Crystal  Method  Remark  Effective work function (EWF) [eV]
largely disordered AlIr on amorphous ZrO2 with 2 O/nm² between them  DFT (r2SCAN)  a learned potential made the glass; this method failed its lab check  4.355
a-Al2O3 with a Ni3Au metal gate  DFT (r2SCAN)  a learned potential made the glass; this method failed a lab check: effective work function on HfO₂  4.529
a-Al2O3 with an Ag metal gate  DFT (r2SCAN)  a learned potential made the glass; this method failed a lab check: effective work function on HfO₂  4.103
a-HfO2 with a SbSi metal gate  DFT (r2SCAN)  a learned potential made the glass; this method failed a lab check: effective work function on HfO₂  4.096